DFT results

N12 predicts that Fe5Ni4Si3 (C2/m) (remark: doubtful: it includes the strain energy of another functional's geometry) has a relative energy taking the Imm2 atomic ordering with 67% unlike-species pairs as zero of -16.84 meV/atom. HSE06 hybrid DFT gives BiInSb2Te6 (C2) (54% unlike-species pairs, C2 ordering) (remark: doubtful: it includes the strain energy of another functional's geometry) a relative energy taking the Imm2 atomic ordering with 67% unlike-species pairs as zero of -0.471 meV/atom.